Computed values

PBEsol gives Ta2Mn [I4/mmm] (remark: without LO-TO splitting) an ω_max(Γ) of 260 cm⁻¹. PET-MAD-S 1.6 (machine-learned potential) predicts that CsMgBi [P4/nmm] (remark: without LO-TO splitting) has an ω_max(Γ) of 265 cm⁻¹.